DFT results

TiCrP8 (space group C2) | DFT-r2SCAN (remark: doubtful) | calculated density 3.531 g cm⁻³ | average nearest-neighbor distance 2.236 Å | a-axis lattice constant 5.292 Å | unit cell dimension b 11.06 Å | cell parameter along the c axis 6.004 Å | β (conventional cell) 111.5 °